First-principles data

Task: estimate the r²SCAN + SOC + Boltzmann transport with a constant mean free path result for LuNiGa2 (Cmcm) (r2SCAN structure, axes a < c < b) (remark: the same calculation in r2SCAN missed its lab check).
Answer: low-field ordinary Hall constant at 295 K for a field applied along the a direction (positive if hole-like) 1.87 ×10⁻¹⁰ m³/C, ordinary low-field Hall coefficient RH for B ∥ b at 295 K (negative for electrons) 6.51 ×10⁻¹⁰ m³/C, ordinary Hall coefficient R0 in the low-field limit (T = 295 K, H ∥ c, negative for electrons) 2.65 ×10⁻¹⁰ m³/C and ordinary ⟨RH⟩ (295 K, B → 0, orientation average) 3.68 ×10⁻¹⁰ m³/C

Task: estimate the optB88-vdW//rev-vdW-DF2 result for the reaction TaCp(CO)2* → Ta(CO)2* + (Cp)* on Al-terminated Al3Ta(110) (remark: the same calculation in rev-vdW-DF2 missed its lab check; a much lower path may exist; DFT didn't follow the whole path).
Answer: activation barrier relative to the adsorbed reactant 1.82 eV